Computed values

Al2Au2Pr in P4/nmm was studied in r2SCAN, where its C11 equals 173 GPa, its C12 equals 56.6 GPa, its C13 equals 88.1 GPa, its C33 equals 155 GPa, its C44 equals 51.7 GPa and its C66 equals 34.6 GPa.

VTa3C2As2 in P3m1 was studied in r2SCAN, where its unscreened plasma energy of the conduction electrons equals 4.58 eV, its unscreened plasma energy (minimum over polarisation directions) equals 4.45 eV, its lowest-energy plasmon equals 22.30 eV, its solar absorptivity of the opaque material equals 44 %, its daylight transmission at 10 nm thickness equals 23 % and its spectral extent of optical hyperbolicity equals 0.00 eV.

Within r2SCAN+rVV10, Bi4O4I3Cl in Amm2 is found to have an average QTAIM atomic volume of Bi of 19.3 Å³, an average QTAIM atomic volume of O of 12.3 Å³, an average QTAIM atomic volume of I of 41.4 Å³ and an average QTAIM atomic volume of Cl of 31.3 Å³.

Within r2SCAN+U, NaPuVBr6 in P-31c is found to have a magnitude of CQ(V) of 0.349 MHz, a highest NQR transition frequency for V of 0.073 MHz, an electric field gradient (EFG) Vzz at bromine nuclei of -14.0 ×10²¹ V/m², an EFG asymmetry (Br) of 0.40, a magnitude of CQ(Br) of 104 MHz and a highest NQR transition frequency for Br of 53.6 MHz.